DFT results

We ran DFT (PBEsol) on a neutral missing Ge atom (v<sub>Ge</sub>) in A15 Nb<sub>3</sub>Ge (Pm-3n) (32-atom cell, Nb-rich) and found that its formation energy is 3.34 eV. When a neutral missing Zr atom (v<sub>Zr</sub>) in HfTiZr<sub>2</sub>O<sub>8</sub> (P-42m) (24-atom cell, from the pure elements) is calculated with SevenNet-0 (machine-learned potential), the formation energy is 15.55 eV. We ran DFT (PBEsol) on a neutral Al vacancy (next to 3 Al, 1 Ga and 8 Ti) in Ti4GaAl3 (Cmmm) (32-atom cell, from the pure elements) and found that its formation energy is 2.76 eV. When a neutral missing Al atom (v<sub>Al</sub>) (site 2 of 2) in In<sub>2</sub>GaAl<sub>2</sub>P<sub>5</sub> (Cm) (30-atom cell, from the pure elements) is calculated with DFT (PBEsol) (remark: doubtful), the formation energy is 4.90 eV. We ran SevenNet-0+D3(BJ) (machine-learned potential) on neutral Ge on the Si site (Ge<sub>Si</sub>) (site 1 of 2) in SnSi<sub>7</sub>Ge<sub>8</sub> (I-4m2) (32-atom cell, from the pure elements) and found that its formation energy is -0.02 eV. When a neutral missing Ba atom (v<sub>Ba</sub>) (site 1 of 3) in Ba<sub>3</sub>CdF<sub>8</sub> (Pm) (24-atom cell, from the pure elements) is calculated with r2SCAN meta-GGA (remark: doubtful: it includes the strain energy of another functional's geometry), the formation energy is 13.65 eV. When neutral Zr on the Ge site (Zr<sub>Ge</sub>) (site 2 of 2) in HfZrGe<sub>2</sub>O<sub>8</sub> (I-4) (24-atom cell, from the pure elements) is calculated with MS2 (remark: doubtful: it includes the strain energy of another functional's geometry), the formation energy is -4.89 eV. When a neutral missing W atom (v<sub>W</sub>) in W<sub>3</sub>Re (Pm-3n) (32-atom cell, Re-rich) is calculated with PET-OMAD-S (machine-learned potential), the formation energy is 3.44 eV. We ran DFT (PBE) on neutral Si on the Pt site (Si<sub>Pt</sub>) in PtPd<sub>5</sub>Si<sub>3</sub> (Amm2) (36-atom cell, from the pure elements) and found that its formation energy is 2.06 eV. When a neutral missing N atom (v<sub>N</sub>) (next to 2 Mo and 4 Ti) in TiMoN<sub>2</sub> (C2/m) (32-atom cell, from the pure elements) is calculated with DFT (PBEsol), the formation energy is 3.36 eV. When neutral Na on the Ti site (Na<sub>Ti</sub>) (6-fold site) in NaBiTi<sub>2</sub>O<sub>6</sub> (R3) (30-atom cell, from the pure elements) is calculated with MACE-MPA-0 (machine-learned potential), the formation energy is 8.07 eV. When a neutral missing N atom (v<sub>N</sub>) (site 1 of 2) in Al<sub>5</sub>N<sub>2</sub>P<sub>2</sub>As (R3m) (30-atom cell, from the pure elements) is calculated with AM05 (remark: doubtful: it includes the strain energy of another functional's geometry), the formation energy is 3.49 eV.